amorphous In-Ga-O with In:Ga = 1:5, Ga atom (bonded to 4 O; to 5 O without the defect; 3.41 Å from the defect) at interstitial H (charge +1; as a hydroxyl; nearest metals Ga at 2.4 Å, Ga at 2.6 Å, Ga at 2.9 Å, Ga at 2.9 Å and In at 3.1 Å) by r2SCAN (remark: not checked against measurements; a learned potential made the glass; includes a lasting rearrangement of the glass; without the cell's charged background, about 0.2 eV higher per unit of positive charge; with the core hole its sign may differ) → Ga 1s binding energy shift without final-state effects, relative to the Ga average in the defect-free film -0.34 eV, initial-state gallium 1s core-electron binding energy minus that of the same atom without the defect 0.16 eV